At the r2SCAN meta-GGA level, Nb5GaSi2 (space group I4/mcm) shows an interband ε2 (0.5 eV) of 77, an interband ε2 (0.75 eV) of 53, an interband ε2 (1 eV) of 38, an interband ε2 (1.25 eV) of 33, an interband ε2 (1.5 eV) of 27 and an interband ε2 (2 eV) of 25.
At the r2SCAN+rVV10 level, SrSn2Bi (space group P4/mmm) shows an interband ε2 (0.5 eV) of 70, an interband ε2 (0.75 eV) of 66, an interband ε2 (1 eV) of 55, an interband ε2 (1.25 eV) of 38, an interband ε2 (1.5 eV) of 31 and an interband ε2 (2 eV) of 16.
According to r2SCAN meta-GGA, YPtCuIn (space group F-43m) has an interband ε2 (3 eV) of 7.6 and an interband ε2 (5 eV) of 7.4.
At the r2SCAN meta-GGA level, ScHfPd2 (space group Fm-3m) shows an interband ε2 (3 eV) of 3.5 and an interband ε2 (5 eV) of 14.
At the r2SCAN meta-GGA level, SrCu2SeS (space group Cmcm) shows an interband ε2 (0.5 eV) of 5.2, an interband ε2 (0.75 eV) of 4.8, an interband ε2 (1 eV) of 4.1, an interband ε2 (1.25 eV) of 4.1, an interband ε2 (1.5 eV) of 6.7 and an interband ε2 (2 eV) of 9.7.
At the r2SCAN meta-GGA level, MgTaPd14 (space group P4/mmm) shows an interband ε2 (0.5 eV) of 79, an interband ε2 (0.75 eV) of 57, an interband ε2 (1 eV) of 46, an interband ε2 (1.25 eV) of 37, an interband ε2 (1.5 eV) of 31 and an interband ε2 (2 eV) of 27.
At the r2SCAN meta-GGA level, SrAu2Sn2 (space group I4/mmm) shows an interband ε2 (0.5 eV) of 36, an interband ε2 (0.75 eV) of 20, an interband ε2 (1 eV) of 10, an interband ε2 (1.25 eV) of 8.1, an interband ε2 (1.5 eV) of 11 and an interband ε2 (2 eV) of 22.
According to r2SCAN meta-GGA, La2Ir2Ge2C (space group C2/m) has an interband ε2 (0.5 eV) of 24, an interband ε2 (0.75 eV) of 19, an interband ε2 (1 eV) of 18, an interband ε2 (1.25 eV) of 20, an interband ε2 (1.5 eV) of 21 and an interband ε2 (2 eV) of 17.
According to r2SCAN meta-GGA, HfVPt6 (space group P4/mmm) has an interband ε2 (0.5 eV) of 34, an interband ε2 (0.75 eV) of 34, an interband ε2 (1 eV) of 30, an interband ε2 (1.25 eV) of 27, an interband ε2 (1.5 eV) of 29 and an interband ε2 (2 eV) of 33.
At the r2SCAN meta-GGA level, Zr2PdCu3Al2 (space group P3m1) shows an interband ε2 (0.5 eV) of 47, an interband ε2 (0.75 eV) of 41, an interband ε2 (1 eV) of 24, an interband ε2 (1.25 eV) of 19, an interband ε2 (1.5 eV) of 16 and an interband ε2 (2 eV) of 19.
At the r2SCAN meta-GGA level, CrNi2Zn (space group P4/mmm) shows an interband ε2 (0.5 eV) of 39, an interband ε2 (0.75 eV) of 41, an interband ε2 (1 eV) of 42, an interband ε2 (1.25 eV) of 48, an interband ε2 (1.5 eV) of 51 and an interband ε2 (2 eV) of 34.
According to r2SCAN meta-GGA, Ag5ZnSb (space group P4/mmm) has an interband ε2 (0.5 eV) of 81, an interband ε2 (0.75 eV) of 48, an interband ε2 (1 eV) of 37, an interband ε2 (1.25 eV) of 28, an interband ε2 (1.5 eV) of 17 and an interband ε2 (2 eV) of 8.6.
At the r2SCAN meta-GGA level, CaIrAuGa2 (space group P4/nmm) shows an interband ε2 (0.5 eV) of 79, an interband ε2 (0.75 eV) of 78, an interband ε2 (1 eV) of 41, an interband ε2 (1.25 eV) of 32, an interband ε2 (1.5 eV) of 19 and an interband ε2 (2 eV) of 16.
According to r2SCAN meta-GGA, Y5In6 (space group Immm) has an interband ε2 (3 eV) of 13 and an interband ε2 (5 eV) of 6.2.
According to r2SCAN+rVV10, Ba2IrGaN (space group P4/mmm) has an interband ε2 (3 eV) of 6.7 and an interband ε2 (5 eV) of 4.1.
At the r2SCAN meta-GGA level, YNiCu2Ga4 (space group R-3m) shows an interband ε2 (0.5 eV) of 78, an interband ε2 (0.75 eV) of 37, an interband ε2 (1 eV) of 18, an interband ε2 (1.25 eV) of 14, an interband ε2 (1.5 eV) of 13 and an interband ε2 (2 eV) of 17.
According to r2SCAN meta-GGA, LaIn (space group Pmma) has an interband ε2 (0.5 eV) of 60, an interband ε2 (0.75 eV) of 52, an interband ε2 (1 eV) of 46, an interband ε2 (1.25 eV) of 36, an interband ε2 (1.5 eV) of 29 and an interband ε2 (2 eV) of 24.
At the r2SCAN meta-GGA level, Ba2Pd2Au (space group C2/m) shows an interband ε2 (3 eV) of 9.9 and an interband ε2 (5 eV) of 4.3.
According to r2SCAN meta-GGA, LaNi4Al (space group P-6m2) has an interband ε2 (3 eV) of 12 and an interband ε2 (5 eV) of 7.1.
According to r2SCAN meta-GGA, Hf6PtAu (space group Pm-3) has an interband ε2 (3 eV) of 9.9 and an interband ε2 (5 eV) of 7.1.
At the r2SCAN meta-GGA level, ZrAl2Si (space group I4/mmm) shows an interband ε2 (3 eV) of 28 and an interband ε2 (5 eV) of 12.
At the r2SCAN meta-GGA level, Ca3Mg4In4 (space group Immm) shows an interband ε2 (0.5 eV) of 50, an interband ε2 (0.75 eV) of 40, an interband ε2 (1 eV) of 24, an interband ε2 (1.25 eV) of 13, an interband ε2 (1.5 eV) of 22 and an interband ε2 (2 eV) of 28.
At the r2SCAN meta-GGA level, Ti2AgZn (space group P4mm) shows an interband ε2 (0.5 eV) of 74, an interband ε2 (0.75 eV) of 37, an interband ε2 (1 eV) of 36, an interband ε2 (1.25 eV) of 37, an interband ε2 (1.5 eV) of 31 and an interband ε2 (2 eV) of 25.
At the r2SCAN meta-GGA level, YSc5Rh6 (space group Cmmm) shows an interband ε2 (0.5 eV) of 87, an interband ε2 (0.75 eV) of 51, an interband ε2 (1 eV) of 35, an interband ε2 (1.25 eV) of 24, an interband ε2 (1.5 eV) of 16 and an interband ε2 (2 eV) of 11.
According to r2SCAN meta-GGA, Y2CoGe3 (space group Cm) has an interband ε2 (3 eV) of 15 and an interband ε2 (5 eV) of 9.5.
According to r2SCAN+rVV10, Ag3BrCl3 (space group P21/m) has an interband ε2 (3 eV) of 0.30 and an interband ε2 (5 eV) of 2.2.
According to r2SCAN meta-GGA, La2Cu2GeSi (space group P-6m2) has an interband ε2 (3 eV) of 12 and an interband ε2 (5 eV) of 9.6.
At the r2SCAN meta-GGA level, SrIrGa2 (space group Cmcm) shows an interband ε2 (0.5 eV) of 39, an interband ε2 (0.75 eV) of 29, an interband ε2 (1 eV) of 30, an interband ε2 (1.25 eV) of 23, an interband ε2 (1.5 eV) of 20 and an interband ε2 (2 eV) of 14.
According to r2SCAN meta-GGA, Mg6ZnIn5 (space group P2/m) has an interband ε2 (0.5 eV) of 35, an interband ε2 (0.75 eV) of 13, an interband ε2 (1 eV) of 13, an interband ε2 (1.25 eV) of 35, an interband ε2 (1.5 eV) of 20 and an interband ε2 (2 eV) of 33.
At the r2SCAN meta-GGA level, TiCu2Ga3 (space group Cmmm) shows an interband ε2 (3 eV) of 21 and an interband ε2 (5 eV) of 9.7.
At the r2SCAN meta-GGA level, Ba3Pd2Zn4 (space group C2/m) shows an interband ε2 (0.5 eV) of 55, an interband ε2 (0.75 eV) of 33, an interband ε2 (1 eV) of 27, an interband ε2 (1.25 eV) of 23, an interband ε2 (1.5 eV) of 19 and an interband ε2 (2 eV) of 11.
At the r2SCAN meta-GGA level, Hf2FeAg (space group P4/mmm) shows an interband ε2 (0.5 eV) of 65, an interband ε2 (0.75 eV) of 48, an interband ε2 (1 eV) of 28, an interband ε2 (1.25 eV) of 20, an interband ε2 (1.5 eV) of 17 and an interband ε2 (2 eV) of 14.